gaseous LaCp2H⁺, doublet, rearranged, cation of: bis(cyclopentadienyl)hydridolanthanum by ωB97X-D3(BJ) -> Hirshfeld charge on La 0.87 e, Hirshfeld ρs(La) 0.33
gaseous LaCl2(NHtBu)⁺, doublet, rearranged, cation of: (tert-butylamido)dichlorolanthanum by ωB97X-D3(BJ) -> Hirshfeld charge on La 1.04 e, Hirshfeld net atomic charge on each chlorine -0.26 e, Hirshfeld ρs(La) 0.03, Hirshfeld spin population on each Cl atom 0.00